compound, case, theory, remark, transition level below conduction band (0/-1) [eV], transition level below conduction band (-1/-2) [eV], transition level above valence band (0/-1) [eV], transition level above valence band (-1/-2) [eV]
O interstitial in low-density amorphous InGaZnO4 (5.24 g/cm³), "site giving a peroxo group in the 0 state, bound through one O to two In at 2.18 and 2.21 Å and through the other to Ga at 1.96 Å and In at 2.22 Å", HISS, "a learned potential made the glass; not checked against measurements, and a related check on crystals missed; a single hole may be bound too weakly; one site in one model; a lower form of another sort isn't counted", 0.98, 2.44, 2.47, 1.01